Formula  System  Theory  Result
first transition state in the aqueous cleavage of the Hf-O bond of Hf(OH)3-OAl(OH)2(H2O) (a cluster model of doped or mixed HfO2) by HF with H3O⁺  3 further explicit waters, etchant at 1 mol/L, its parts already together, a path on which the metal first binds the new group; at this point: Hf-F forms  ωB97M-V/SMD//B3LYP-D4  Hf-O Wiberg bond order (bond to the leaving group) 0.55; central Hf atomic charge (IAO) 1.85 e; IAO partial charge of the leaving oxygen atom -0.81 e; bond order (Wiberg) of the nascent Hf–F bond 0.09
fourth transition state in the aqueous cleavage of the Hf-O bond of Hf(OH)3-OHf(OH)3 (a cluster model of HfO2) by HF2⁻  no further explicit waters, etchant at 1 mol/L, a path on which the metal first binds the new group; at this point: Hf-O breaks  ωB97M-V/SMD//B3LYP-D4  Hf-O Wiberg bond order (bond to the leaving group) 0.10; central Hf atomic charge (IAO) 1.81 e; IAO partial charge of the leaving oxygen atom -0.86 e
the second intermediate in the aqueous cleavage of the Hf-O bond of Hf(OH)3-OHf(OH)3 (a cluster model of HfO2) by HF2⁻  no further explicit waters, etchant at 1 mol/L, a path on which the metal first binds the new group; at this point: with the bond whole and a new group other than water on the metal  ωB97M-V/SMD//B3LYP-D4  Hf-O Wiberg bond order (bond to the leaving group) 0.70; central Hf atomic charge (IAO) 1.73 e; IAO partial charge of the leaving oxygen atom -0.88 e
intermediate in the aqueous cleavage of the Hf-O bond of HfF3-OSi(OH)3 (a cluster model of a silicate of Hf) by HCl  3 further explicit waters, etchant at 1 mol/L, its parts already together, a path on which the metal first binds the new group; at this point: with the bond whole and a new group other than water on the metal  ωB97M-V/SMD//B3LYP-D4  Hf-O Wiberg bond order (bond to the leaving group) 0.35; central Hf atomic charge (IAO) 1.79 e; IAO partial charge of the leaving oxygen atom -0.86 e; Wiberg index of the Hf–Cl bond just formed 0.65
intermediate for Hf-O bond breaking in aqueous HBr etching of HfO2 (cluster model Hf(OH)3-OHf(OH)3)  3 further explicit waters, etchant at 1 mol/L, its parts already together, a path on which the metal first binds the new group; at this point: with the bond whole and a new group other than water on the metal  ωB97M-V/SMD//B3LYP-D4  Hf-O Wiberg bond order (bond to the leaving group) 0.44; central Hf atomic charge (IAO) 1.61 e; IAO partial charge of the leaving oxygen atom -0.81 e; Wiberg index of the Hf–Br bond just formed 0.57
intermediate in the aqueous cleavage of the Hf-O bond of Hf(OH)3-OHf(OH)3 (a cluster model of HfO2) by HF2⁻ with NH4⁺  3 further explicit waters, etchant at 1 mol/L, its parts already together, a path on which the metal first binds the new group; at this point: with the bond whole and a new group other than water on the metal  ωB97M-V/SMD//B3LYP-D4  Hf-O Wiberg bond order (bond to the leaving group) 0.45; central Hf atomic charge (IAO) 1.75 e; IAO partial charge of the leaving oxygen atom -0.82 e; Wiberg index of the Hf–F bond just formed 0.61
intermediate in the aqueous cleavage of the Hf-O bond of Hf(OH)3-OAl(OH)2(H2O) (a cluster model of doped or mixed HfO2) by HF  3 further explicit waters, etchant at 1 mol/L, a path on which the metal first binds the new group; at this point: with the bond whole and a new group other than water on the metal  ωB97M-V/SMD//B3LYP-D4  Hf-O Wiberg bond order (bond to the leaving group) 0.42; central Hf atomic charge (IAO) 1.80 e; IAO partial charge of the leaving oxygen atom -0.86 e; Wiberg index of the Hf–F bond just formed 0.69
first intermediate in the aqueous cleavage of the Hf-O bond of Hf(OH)2F-OHf(OH)3 (a cluster model of HfO2) by H2O2 (keeping its O-O bond)  3 further explicit waters, etchant at 1 mol/L, a path on which the metal first binds the new group; at this point: with the bond whole and a new group other than water on the metal  ωB97M-V/SMD//B3LYP-D4  Hf-O Wiberg bond order (bond to the leaving group) 0.51; central Hf atomic charge (IAO) 1.80 e; IAO partial charge of the leaving oxygen atom -0.82 e